{"compound": "surface reaction HCOOH* + F* ⟶ HCOO* + HF* on the Ir(100) slab", "method": "RPBE//rev-vdW-DF2", "remark": "not checked against measurements", "energy change of the surface reaction, each species adsorbed on its own [eV]": -0.47}
{"compound": "the reaction NiCp2* → Ni(Cp)* + (Cp)* on Al-terminated Ni2Al3(10-11)", "method": "rev-vdW-DF2", "remark": "this method puts whole depositions too far uphill", "energy change of the surface reaction, each species adsorbed on its own [eV]": -3.15}
{"compound": "Ge(111) terminated with one H per outermost Ge atom", "system": "etch step (*Ge)2GeBr2 + Br(g) → (*Ge)GeBr3 + *Ge• (Br• breaking the Ge-Ge back bond; once the site has reacted with 1 HBr), 1.25 nm^2 surface supercell", "method": "rev-vdW-DF2//r2SCAN+rVV10", "remark": "not checked against measurements; its electronic state is in doubt; without the halogen atom's spin-orbit coupling", "reaction energy from the separated reactants to the product [eV]": -1.56}
{"compound": "reaction Al(CH3CH(CH2)CH3)Cl* → Al(CH3CH(CH2)CH3)* + Cl* on Al/Cu-terminated η2-CuAl(001) (axes b < c < a)", "method": "rev-vdW-DF2", "remark": "this method puts whole depositions too far uphill", "energy change of the surface reaction, each species adsorbed on its own [eV]": 0.12}
{"compound": "the reaction CH2C(OH)CHCO* → CH2C(O)CHCO* + H* on Rh(100)", "method": "rev-vdW-DF2", "remark": "not checked against measurements", "energy change of the surface reaction, each species adsorbed on its own [eV]": -0.58}
{"compound": "amorphous Ta3N5", "system": "reaction Ta-N + H2 → Ta-H + H-N of one molecule with one Ta-N bond, at one 2.01 Å bond picked as typical, with the attacked Ta bonded to 6 N, and the leaving N to 4 Ta at angles of 87°, 94° and 152° to the bond", "method": "rev-vdW-DF2 on r2SCAN+rVV10 geometries", "remark": "the same calculation in r2SCAN+rVV10 missed its lab check on reaction energies; a learned potential made the glass; other bonds change too; the search is unsure in glasses with a metal; the attacked bond doesn't fully break", "product-state energy with the free molecule plus empty glass as the zero of energy (negative = more stable) [eV]": 1.17}
{"compound": "vitreous InGaZnO4", "system": "reaction Ga-O + HBr → Ga-Br + H-O of one molecule with one Ga-O bond, at one 1.87 Å bond chosen for a low-energy saddle point, where the Ga under attack has 5 O neighbours and the leaving O has 2 Ga and 1 Zn, its other bonds lying at 115° and 123° to this one", "method": "rev-vdW-DF2 on r2SCAN+rVV10 geometries", "remark": "the same calculation in r2SCAN+rVV10 missed its lab check on reaction energies; a learned potential made the glass; other bonds change too; the search is unsure in glasses with a metal; the molecule falls apart with no barrier; the attacked bond doesn't fully break; includes a lasting rearrangement of the glass", "product-state energy with the free molecule plus empty glass as the zero of energy (negative = more stable) [eV]": 0.00}
{"compound": "reaction MoH2(cyclo[CCHCHCHCH])(Cp)* → MoH2(Cp)* + cyclo[CCHCHCHCH]* on Mo/Si-terminated tetragonal MoSi2(110)", "method": "optB88-vdW//rev-vdW-DF2", "remark": "this method puts whole depositions too far uphill; an adsorbate's ring lies on the surface, and has nearly left its metal", "energy change of the surface reaction, each species adsorbed on its own [eV]": 0.51}
{"compound": "the reaction Al(C2H5)3Cl* + ZrCpCl2* → Zr(C2H5)CpCl2* + Al(C2H5)2Cl* on Al-terminated D023-ZrAl3(110)", "method": "optB88-vdW//rev-vdW-DF2", "remark": "this method puts whole depositions too far uphill; a bond is so stretched that an adsorbate may be little more than its pieces", "energy change of the surface reaction, each species adsorbed on its own [eV]": 0.01}
{"compound": "vitreous GeS2", "system": "reaction S-S + NH3 → S-NH2 + H-S of one molecule with one S-S bond, minimum encountered when sampling such bonds", "method": "r2SCAN on r2SCAN+rVV10 geometries", "remark": "the same calculation in r2SCAN+rVV10 missed its lab check on reaction energies; a learned potential made the glass", "product-state energy with the free molecule plus empty glass as the zero of energy (negative = more stable) [eV]": -0.22}
{"compound": "splitting of chemisorbed CH3CH(CH2)NH2 into adsorbed CH2CH(CH2)NH2 and a hydrogen adatom on Al-terminated NiAl(100)", "method": "r2SCAN+rVV10//rev-vdW-DF2", "remark": "not checked against measurements", "energy change of the surface reaction, each species adsorbed on its own [eV]": -0.41}
{"compound": "the reaction Co(CH2CHCH2)(CO)3* → Co(CH2CHCH)(CO)3* + H* on Co/Si-terminated CoSi(100) precovered with 3.8 CO per nm²", "system": "1.56 nm² cell", "method": "optB88-vdW//rev-vdW-DF2", "remark": "this method puts whole depositions too far uphill", "energy change of the surface reaction, each species adsorbed on its own [eV]": -0.13}
{"compound": "the reaction Mo((CH3)3CN)2(N(CH3)2)2* + H* → Mo((CH3)3CN)2(N(CH3)2)* + HN(CH3)2* on Si-terminated Mo3Si(110)", "method": "r2SCAN+rVV10//rev-vdW-DF2", "remark": "this method puts whole depositions too far uphill", "energy change of the surface reaction, each species adsorbed on its own [eV]": -0.92}
{"compound": "cleavage of Si3H8* into SiH3SiH2SiH2* and H* on the (111) face of Ni/Si-terminated NiSi predosed with 1.3 iPr-amd per square nanometre", "system": "1.54 nm² cell, iPr-amd: N,N'-diisopropylacetamidinate", "method": "r2SCAN+rVV10//rev-vdW-DF2", "remark": "not checked against measurements; an adsorbed state may be short-lived; only a state on top of the layer, and a chemisorbed one may have been missed; it may split as it lands", "energy change of the surface reaction, each species adsorbed on its own [eV]": -1.57}
{"compound": "surface reaction W(CH3)Br4* + H* ⟶ WBr4* + CH4* on the W(110) slab", "method": "rev-vdW-DF2", "remark": "this method puts whole depositions too far uphill", "energy change of the surface reaction, each species adsorbed on its own [eV]": -0.05}
{"compound": "amorphous Hf2Si2O5N2", "system": "reaction Hf-O + HBr → Hf-Br + H-O of one molecule with one Hf-O bond, at one 2.01 Å bond picked for a low transition state, with the attacked Hf bonded to 5 O and 1 N, and the leaving O to 1 Si and 2 Hf at angles of 94° and 162° to the bond", "method": "r2SCAN+rVV10", "remark": "this method missed its lab check on reaction energies; a learned potential made the glass; other bonds change too; the search is unsure in glasses with a metal; the molecule falls apart with no barrier", "product-state energy with the free molecule plus empty glass as the zero of energy (negative = more stable) [eV]": 0.09}
{"compound": "decomposition of adsorbed CH3CH to adsorbed CH3 and adsorbed CH on Al/Ru-terminated RuAl(110)", "method": "RPBE//rev-vdW-DF2", "remark": "not checked against measurements", "energy change of the surface reaction, each species adsorbed on its own [eV]": -0.18}
{"compound": "surface reaction NiCl2* + Si* ⟶ NiCl* + SiCl* on the Ni(111) slab", "method": "optB88-vdW//rev-vdW-DF2", "remark": "this method puts whole depositions too far uphill", "energy change of the surface reaction, each species adsorbed on its own [eV]": 0.11}
{"compound": "amorphous hydrogenated carbon (a-C:H) containing 36 at.% hydrogen (C96H54 model)", "system": "reaction C=C + NH3 → C(NH2)-CH of one molecule with one C=C bond, at one 1.35 Å bond picked for a low transition state and for a low product, with the attacked C bonded to 1 H and 2 C, and the double bond's other C to 1 H and 2 C at angles of 118° and 126° to the bond", "method": "r2SCAN on r2SCAN+rVV10 geometries", "remark": "the same calculation in r2SCAN+rVV10 missed its lab check on reaction energies; the glass is a bond-switching model", "product-state energy with the free molecule plus empty glass as the zero of energy (negative = more stable) [eV]": -0.80}
{"compound": "dissociation of adsorbed AlH(CH3)2 into adsorbed AlH(CH3) and CH3 on the Al/Rh-terminated RhAl(110) surface bearing 3.0 CH2CHCH2 per nm²", "system": "cell cross-section 1.01 nm^2", "method": "rev-vdW-DF2", "remark": "this method puts whole depositions too far uphill", "energy change of the surface reaction, each species adsorbed on its own [eV]": 0.11}
{"compound": "loss of one H atom from adsorbed H2O to the Ru(0001) surface, leaving OH* and H*, at a fluorine precoverage of 11.8 atoms per nm²", "system": "cell cross-section 1.02 nm^2", "method": "r2SCAN+rVV10//rev-vdW-DF2", "remark": "not checked against measurements", "energy change of the surface reaction, each species adsorbed on its own [eV]": 1.51}
{"compound": "hydroxylated (0001) slab of hexagonal La2O3 bearing 10.0 OH per square nanometer of surface", "system": "reaction O-AlCl2* + H2O → O-AlCl(OH)* + HCl (co-reactant's ligand exchange; following O-H* + AlCl3 → O-AlCl2* + HCl; the grafted Al is bonded to one O and one OH of the surface), periodic surface cell, 1.20 nm²", "method": "rev-vdW-DF2//r2SCAN+rVV10", "remark": "not checked against measurements; other bonds change too", "reaction energy from separated reactants to separated products [eV]": 0.39, "reaction energy ΔE, separated reactants → adsorbed products (before desorption) [eV]": 0.12, "energy required to desorb the gaseous product [eV]": 0.27}
{"compound": "InF3(01-12)", "system": "ligand transfer F* + TiCl4 → Cl* + TiFCl3, which hands Cl to a top In atom (originally bonded to 6 F; already with 2 Cl in place of as many F), 1.17 nm² cell", "method": "r2SCAN+rVV10", "remark": "not checked against measurements; the ligand ends on another atom", "reaction energy from the separated reactants to the separated products [eV]": -0.23}
{"compound": "reaction Hf(NH2)Cp2* → HfCp2* + NH2* on Hf/N-terminated HfN(100)", "method": "rev-vdW-DF2", "remark": "this method puts whole depositions too far uphill", "energy change of the surface reaction, each species adsorbed on its own [eV]": 0.51}